Simulation summary

| Formula | Symmetry | System | Method | Remark | Result |
|---|---|---|---|---|---|
| c-silicon | - | defect pair of interstitial sodium and platinum at a substitutional site, spin magnetic moments of 0 and 1 μB in charge states +1 and 0, respectively | DD-r²SCAN | the spin is unsure; other motions may carry the capture; the carrier changes its orbital on the way; such barriers missed their lab check, and real ones can be far lower | Marcus barrier for hole capture in charge state 0 0.23 eV |
| gaseous SnH2(vinyl)⁻ | - | singlet, anion of: dihydrido(vinyl)tin | ωB97X-D3(BJ) | - | distance between the central Sn atom and a coordinating H atom 1.796 Å; distance between the central Sn atom and a coordinating C atom 2.216 Å; C–Sn–H angle 94 deg; bond angle ∠(H–Sn–H) 92 deg |
| Ga–N bond-breaking reaction with two HF in aqueous etching of GaN, modeled by the Ga(OH)2(H2O)-NHGa(OH)2(H2O) cluster | - | pathway with the new ligand coordinating to the metal first, 3 additional explicit waters, preformed etchant complex at 1 mol/L | LC-ωPBE-D3(BJ)/SMD//B3LYP-D4 | this method missed its lab check; the change with temperature is unreliable; rough, as its top isn't a saddle; the metal has fewer neighbors than in many solids, so may react far more easily than its film; the metal may hold too few waters; ωB97M-V's barriers on metals are below measured ones; forms with a further bridge, which can be much lower, were left out | log10(k_Eyring/s⁻¹) per bond at 80 °C with 1 mol/L pre-associated etchant 3.4 |
| amorphous Al2O3 with 7.2 OH/nm² | - | reaction AlMe3 → AlMe2* + Me* (AlMe3 = trimethylaluminium) at a full inhibitor layer of aniline (bound by aniline + OH* → C6H6N* + H2O; 4.5 per nm²), at a gas pressure of 10 Pa, in a 1.11 nm² simulation cell | transition-state theory on r²SCAN+rVV10 | not checked against measurements; from a constrained structure, not a true saddle; in the adsorbed product the ligand only bridges to the surface; one patch of a glass that a learned potential made; the product can fall back, so it assumes a further step that takes 1 s; the slab has a lower form; with estimated vibrations | log10 of the net turnover frequency in s⁻¹ at 150 °C, neglecting competing reactions -32.8; log10 of the net turnover frequency in s⁻¹ at 250 °C, neglecting competing reactions -29.6; log10 of the net turnover frequency in s⁻¹ at 350 °C, neglecting competing reactions -27.3 |
| zinc-blende GaAs | F-43m | Si on Ga's site next to a vacancy of As, net spin 1 μB at charge +1 and 0 μB at charge 0 | HISS + one-dimensional multiphonon theory with HSE06 coupling | one charge is never the lowest (negative U); from an extrapolated curve; other routes probably dominate; such values missed their lab check badly, and real capture can be far faster | direct multiphonon electron capture cross-section at 300 K, charge state +1 7.4e-22 cm² |
| OSG (SiCOH) with two methyl groups per three Si atoms (modeled as Si27C18O45H54) | - | reaction Si-CH3 + NH3 → Si-NH2 + CH4 of one molecule with one Si-CH3 bond, for one representative 1.84 Å Si–C bond, attacked Si coordinated by 3 O and 1 C, leaving C by 3 H and 1 Si, at 109°, 111° and 113° to the breaking bond | r²SCAN+rVV10 | this method missed its lab check on reaction energies; the glass is a bond-switching model | reaction Gibbs energy including by-product desorption to the gas phase at 25 °C and 1 bar of each gas -0.70 eV; reaction Gibbs energy including by-product desorption to the gas phase at 400 °C and 1 bar of each gas -0.66 eV; reaction Gibbs energy including by-product desorption to the gas phase at 900 °C and 1 bar of each gas -0.62 eV |
| GaN | P63mc | N vacancy at the threading mixed (a+c) dislocation, Burgers vector 1/3⟨11-23⟩, line along [0001], glide plane (1-100), lowest core structure found, one defect per 10.4 Å of line | r²SCAN | this method missed its lab check in Si; may not be converged with the cell's size | Eb to the dislocation (q = +1, Eb > 0 attractive) 2.80 eV |
| Al(CH3)2Cl2* on Al-terminated θ-CuAl2(001) | - | - | rev-vdW-DF2 | some starts fell apart, so it may be short-lived | net charge of the adsorbed species by Bader analysis -1.18 e; adsorption-induced work function shift Δφ for a surface area of 1.46 nm² per adsorbate 0.37 eV; maximum harmonic vibrational wavenumber of the adsorbate 3026 cm-1 |
| a-HfSiO4 | - | reaction Hf-O + H2O → Hf-OH + H-O of one molecule with one Hf-O bond, avg. over 3 typical bond sites | rev-vdW-DF2 on r²SCAN+rVV10 geometries | barely checked against measurements; a learned potential made the glass; probably about 0.2 eV too low, to judge by coupled cluster on molecules; the search is unsure in glasses with a metal; many such bonds gave no path; at some sites the attacked bond doesn't fully break | energy of the transition state with respect to the separated reactants (free molecule and glass) 0.44 eV |
| interstitial C at the interfaces of SiO2 with both polar surfaces of 4H-SiC | - | 4.2 Å into 4H-SiC from interface 1 (Si-face (0001), SiO2/4H-SiC), 1 C + 2 Si bonds at q = +2, 1 C + 3 Si bonds at q = -2 | HSE | one site in one model; its depth differs with its charge; this method missed its lab check | isotropic C-13 hyperfine coupling of the atom with the most spin at charge state -1 39.3 MHz |
| ZnF2(110) | - | 1.65 nm² cell | r²SCAN+rVV10 | - | VBM position of the slab on the absolute vacuum scale -8.34 eV; LUMO level of the slab relative to vacuum -4.55 eV |
| wz-GaN:Zn,Sn with 4.17% Zn and 4.17% Sn as percentages of all cation sites | - | stress-free, Ga44Zn2Sn2N48 SQS supercell, one configuration | LDA | the same calculation in r2SCAN+rVV10 missed its lab check | high-frequency relative permittivity ε∞ perpendicular to c 5.83; high-frequency dielectric constant parallel to the c axis 6.02 |
| non-polar orthorhombic (Pbcn) HfO2 with La on 3.12% of the cation sites, Al on 3.12% of the cation sites and compensating vacancies on 1.56% of the O sites | - | stress-free, one quasi-random Hf30LaAlO63 cell | HSE06 on r²SCAN+rVV10 geometries | not checked against measurements | ΔE vs. Pca2_1 5.7 meV per formula unit |
| amorphous oxide of Ga and Zn in the atomic ratio 5:1 | - | Ga atom (bonded to 4 O; 3.81 Å from the defect) at interstitial H (charge -1; as a hydroxyl; nearest metals Zn at 2.4 Å, Ga at 2.4 Å, Ga at 2.9 Å, Ga at 3.1 Å and Ga at 3.6 Å) | HSE06 on r²SCAN geometries | such values missed their lab check; a learned potential made the glass; metals trap two of the electrons, and in HSE06 such forms are almost never as stable as charge +1; includes a lasting rearrangement of the glass | ⁷¹Ga C_Q 32.1 MHz |
| a-InGaZnO4 (low density, 5.53 g/cc) | - | Ga atom (bonded to 4 O; 3.33 Å from the defect) at an O vacancy holding one H (charge -1; as H on metal; the missing O was bonded to 1 In and 2 Zn; nearest metals Zn at 1.2 Å, In at 1.9 Å, Zn at 2.1 Å, Ga at 3.1 Å and Zn at 3.7 Å) | LAK on r²SCAN geometries | such values missed their lab check; a learned potential made the glass; metals trap two of the electrons, and in HSE06 such forms are almost never as stable as charge +1; includes a lasting rearrangement of the glass; the sign means little, as η is near 1 | ⁷¹Ga C_Q -13.3 MHz |
| regular Ga-O bond near the interface of amorphous SiO2 on β-Ga2O3(-201) | - | 0.0 Å into the β-Ga2O3 from interface 1, total charge 0, reaction: Ga-O + H2 → Ga-H + H-O | r²SCAN | one path at one site in one model; the bonds that change differ from those named; only H's modes are counted, with one too many at the saddle; not checked against measurements | ΔE_ZPE‡ (forward, H) -0.003 eV; zero-point energy correction to the forward activation energy, with deuterium -0.002 eV; zero-point shift of the backward barrier, protium -0.082 eV; ZPE correction to the reverse activation energy (D) -0.058 eV; ΔE_ZPE (reaction, H) 0.079 eV; reaction-energy shift from zero-point motion for ²H 0.056 eV |
| polar orthorhombic (Pca21) ZrO2 with Sr on 3.12% of the cation sites and compensating vacancies on 1.56% of the O sites | - | (001) film, -2% biaxial strain, one Zr31SrO63 SQS | r²SCAN+rVV10 | not checked against measurements | ⟨ε^S⟩, static relative permittivity 23.6; out-of-plane static relative permittivity of the film, strain-clamped 26.9; ε∞ (mean) 5.01; εaa(0) at fixed strain, a being the long axis 20.2; ε22(0), electronic plus ionic, at fixed strain 23.7; static dielectric tensor component ε33 at fixed strain, with 3 along the polar axis c 26.9 |
| reaction CHBr3(g) + e⁻ → CBr3(g) + H⁻(g) | - | - | B2GP-PLYP-D3(BJ)//ωB97X-D3(BJ) | not checked against measurements | 0 K thermochemical limit for the reaction 3.37 eV |
| one Sn atom replacing one Si atom 0.6 Å under the Si-terminated (111) face of TiSi2 in the C54 structure | - | a < b < c setting | BEEF-vdW on rescaled rev-vdW-DF2 geometries | the same calculation in rev-vdW-DF2 missed its lab check on pure metals; the clean surface is partly reconstructed | substitutional energy of Sn at the Si site (reference states: crystalline α-Sn and Si) 0.20 eV; energy of the impurity at this site relative to the same kind of site 4.4 Å deep (negative means more stable here) -1.31 eV |
| polar orthorhombic (Pca21) ZrO2 | - | 0% biaxial strain in the (001) plane of the film | GGA-PBEsol | not checked against measurements | calculated band gap 3.9 eV |
| In-Ga-Zn oxide (amorphous, 1:1:4 metal atomic ratio) | - | O atom (bonded to 1 In, 1 Ga and 2 Zn; 3.00 Å from the defect) at an O vacancy (charge +2; the missing O was bonded to 1 In and 3 Zn; nearest metals In at 1.6 Å, Zn at 2.5 Å, Zn at 2.5 Å, Zn at 2.7 Å and Ga at 3.0 Å) | r²SCAN | not checked against measurements; a learned potential made the glass; without the cell's charged background, about 0.2 eV higher per unit of positive charge; with the core hole its sign may differ | initial-state ΔBE(O 1s) vs. the O mean in the defect-free film 0.71 eV; O 1s binding energy shift without final-state effects, relative to the same atom in the absence of the defect 0.33 eV |
| ZnO:Ta (P6₃mc) with [Ta] = 8.8×10²⁰ cm⁻³ (2.08% of Zn sites) | - | neutral dopant in a 3m configuration, repeated periodically, cell clamped at the dopant-free r2SCAN lattice, SO coupling ignored | TASK on r²SCAN geometries | the same calculation in HSE06 missed its lab check | optical effective mass for E ∥ c (pure host, rigid bands, equal electron count) 0.420 m_e; Drude effective mass transverse to the c axis of the dopant-free host with the same number of electrons in rigid bands 0.439 m_e |
| surface step CH3C(O)2CHC(CH2)O* + O* → CH3C(O)2CHC(CH)O* + OH* on the (10-11) face of ruthenium | - | - | optB88-vdW//rev-vdW-DF2 | the same calculation in rev-vdW-DF2 missed its lab check; close to its periodic image, so may depend on the cell's size | reaction barrier referenced to the separately adsorbed reactants 1.69 eV |
| gas-phase reaction SiH3(NEtMe) → SiH2(NEtMe) + H | - | - | ωB97M(2)//PBE0-D3(BJ) | - | bond strength as the dissociation enthalpy at T = 298 K 374.1 kJ/mol |
| gas-phase dissociative electron attachment e⁻ + AlMe2(dmae) → AlMe2 + dmae⁻ | - | dmae: 2-dimethylaminoethoxo | PBE0-D3(BJ)//ωB97X-D3(BJ) | not checked against measurements | 0 K thermochemical limit for the reaction 3.96 eV |
| an adlayer of Cp on W(110) | - | 1.78 nm² cell | optB88-vdW//rev-vdW-DF2 | not checked against measurements | integral formation energy per adsorbate at 0.6 nm⁻², CH4(g)/H2(g) references 3.66 eV; integral formation energy per adsorbate at 1.1 nm⁻², CH4(g)/H2(g) references 3.70 eV; integral formation energy per adsorbate at 1.7 nm⁻², CH4(g)/H2(g) references 3.72 eV; integral formation energy per adsorbate at 2.2 nm⁻², CH4(g)/H2(g) references 3.73 eV; integral formation energy per adsorbate at 2.8 nm⁻², CH4(g)/H2(g) references 3.76 eV; integral formation energy per adsorbate at 3.4 nm⁻², CH4(g)/H2(g) references 3.92 eV |
| CH2OH* → CHOH* + H* on Cu(111) | - | - | RPBE//rev-vdW-DF2 | not checked against measurements | reaction energy E_rxn, non-interacting separate adsorbates 0.39 eV |
| amorphous Si3N4, surface groups: 4.3 NH2/nm² + 4.3 NH/nm² | - | reaction N-H* + MoOF4 → N-MoOF3* + HF at a full inhibitor layer of acetylacetone (enol) (bound by Hacac + NH2* → C5H7O2* + NH3; 3.4 per nm²), at a gas pressure of 10 Pa, in a 1.16 nm² simulation cell | transition-state theory on rev-vdW-DF2//r²SCAN+rVV10 | not checked against measurements; from a constrained structure, not a true saddle; its edge-sharing tetrahedra may be unusually reactive; one patch of a glass that a learned potential made; the slab has a lower form; with estimated vibrations | log10 of the net turnover frequency in s⁻¹ at 250 °C, neglecting competing reactions -7.4; log10 of the net turnover frequency in s⁻¹ at 400 °C, neglecting competing reactions -5.5; log10 of the net turnover frequency in s⁻¹ at 550 °C, neglecting competing reactions -4.2 |
| 2H-tungsten disulfide | - | gallium atom occupying a tungsten lattice site | DD-RSH-CAM | a lower state may be missing; this method missed its lab check on levels | zero-phonon line for electron capture in charge state 0 1.15 eV; dFC (electron capture, initial charge state 0) 0.07 eV; vertical emission energy for radiative electron capture by the 0 state 1.08 eV; emission bandwidth at 300 K for electron capture by a center of charge 0 0.14 eV |
| P42/nmc tetragonal ZrO2 containing 6.25% gadolinium and 6.25% tantalum on the metal sites | - | stress-free, Zr28Gd2Ta2O64 SQS supercell, one configuration | LDA | the same calculation in r2SCAN+rVV10 missed its lab check | ⟨ε^S⟩, static relative permittivity 46.9; lowest eigenvalue of the clamped static dielectric tensor 26.3; intermediate principal low-frequency dielectric constant at constant strain, ionic plus electronic 47.2; maximum principal static dielectric constant, strain-clamped 67.2 |
| gas-phase reaction Al(NiPr2)3 → AlH(NiPr2)2 + iPrN=CMe2 | - | - | transition-state theory on ωB97M-V//PBE0-D3(BJ) | not checked against measurements | log10 of the high-pressure-limit rate constant in s⁻¹ at 200 °C -2.9; log10 of the high-pressure-limit rate constant in s⁻¹ at 300 °C -0.2; log10 of the high-pressure-limit rate constant in s⁻¹ at 400 °C 1.7 |
| amorphous In-Ga-Zn oxide (In:Ga:Zn = 3:1:2) | - | O atom (bonded to 3 In and 1 Zn; to 2 In and 1 Zn without the defect; 2.89 Å from the defect) at an O vacancy (charge +2; the missing O was bonded to 1 In and 3 Zn; nearest metals Zn at 2.2 Å, In at 2.3 Å, Zn at 2.5 Å, Zn at 2.5 Å and Zn at 3.4 Å) | r²SCAN | not checked against measurements; a learned potential made the glass; without the cell's charged background, about 0.2 eV higher per unit of positive charge; with the core hole its sign may differ | initial-state ΔBE(O 1s) vs. the O mean in the defect-free film 0.70 eV; O 1s binding energy shift without final-state effects, relative to the same atom in the absence of the defect 0.66 eV |